Computed values

hexagonal NaBeAs (sodium beryllium arsenide) (P-6m2) by GGA-PBEsol (remark: doubtful) => static ε_r 12
hexagonal KLaBaF₆ (potassium lanthanum barium fluoride) (P-6), in the KLaPbF₆ lattice by HSE06 hybrid DFT => computed E_g^dir 9.214 eV
Sc2GeSb2Te7 (P-3m1), +2% biaxial strain in the (0001) plane by HSE06 hybrid DFT => computed VBM–CBM gap 0.8 eV
tetragonal Zn₂GeO₄ (I-42m) by AM05 => computed VBM–CBM gap 2.1 eV; vs experiment: Zn2GeO4 (R-3): band gap = 4.9 eV (300 K)
Ru4Zn2SnGe (P4/mmm) by r2SCAN+D3(BJ)-ATM => V/N 14 Å³ per atom
cubic MgHfPd₂ intermetallic (Fm-3m) by r2SCAN meta-GGA => cell length a 6.467 Å, density 10.21 g cm⁻³, mean nearest-neighbor separation 2.800 Å
orthorhombic Ca₄OS₃ (Pmn2₁), strained +3.6% in shear between [100] and [010] by BLYP => strain energy 0.487 meV per atom, shear stress 0.168 GPa
A15 V₃Ge, uniaxial [001] strain of -1.5% by PET-OMAD-S (machine-learned potential) => lowest optical phonon frequency at Γ (imaginary shown as negative) 136.8 cm⁻¹
Y2HfO5 (C2/c) by r2SCAN meta-GGA => ⟨d_NN⟩ (Y site, 6-fold coordination) 2.304 Å
orthorhombic TiGeSi (F222) by AM05 => DOS near E_F (about ±0.2 eV) 0.372 states/eV per atom
L21 TiCo₂Al, (001) plane strained biaxially by +2.4% by PBEsol+DMFT => largest long-lived d-shell local moment in the paramagnetic state 0.365 Bohr magnetons, maximum instantaneous local moment of a d shell 1.583 Bohr magnetons, quasiparticle mass enhancement 1/Z 1.724
trigonal CsRb₂Cl₃ (cesium rubidium chloride) (P-3m1) by N12 => lowest optical phonon frequency at Γ (imaginary shown as negative) 41.58 cm⁻¹, direction-averaged optical dielectric constant 2.274, orientationally averaged refractive index in the long-wavelength limit 1.508, birefringence n_∥ − n_⊥ relative to the optic axis 0.001
RbKPdBr4 (Pmmm) by PET-MAD-S 1.6 (machine-learned potential) => V/N 36 Å³ per atom
Au4Ag2ZnCd (I4/mmm), +3% uniaxial strain along [110] by LDA (VWN) => DOS near E_F (about ±0.2 eV) 0.298 states/eV per atom
cubic La₂IrRh intermetallic (Fm-3m) by PET-OMat-S (machine-learned potential) => polycrystalline longitudinal elastic wave velocity v_l 3.211 km s⁻¹, polycrystalline shear wave velocity 1.078 km s⁻¹, elastic-constant Debye temperature T_D 128.0 K
TlCd2BO3BrCl (R3) by GGA-PBEsol (remark: without LO-TO splitting) => maximum zone-center phonon frequency (no LO-TO splitting) 1235 cm⁻¹
4H-Ag, (0001) plane strained biaxially by +2% by HSE06 hybrid DFT => lowest optical phonon frequency at Γ (imaginary shown as negative) 47.58 cm⁻¹
Sc2Se3 (C2/m) by r2SCAN meta-GGA => harmonic mean of the directional hole effective masses 0.712 m_0
hexagonal Ta₂As (tantalum arsenide) (P-62m) by optB88-vdW => DOS near E_F (about ±0.2 eV) 0.515 states/eV per atom
monoclinic In₄SnO₈ (indium tin oxide) (C2/m) by MACE-MPA-0 (machine-learned potential) => lowest optical phonon frequency at Γ (imaginary shown as negative) 61.64 cm⁻¹
monoclinic In₂AuBi₃ intermetallic (Cm) by r2SCAN meta-GGA => V/N 29 Å³ per atom
monoclinic Li₂Ga₂SeS₃ (C2) by r2SCAN meta-GGA => E_f -1.2 eV per atom
Ti5VC6 (P-3m1) by r2SCAN meta-GGA => ρ(300 K) 48 uOhm cm
hexagonal Mg₃Sc₃Zn₂Al intermetallic (P-62m), in the Mg₃Y₃Zn₂Al lattice by r2SCAN meta-GGA => DOS near E_F (about ±0.2 eV) 0.564 states/eV per atom